Simulation summary

magnesium nickel oxide MgNiO₂ (C2/m, no. 12) by r2SCAN+U -> total magnetic moment per atom 0.00 μ_B/atom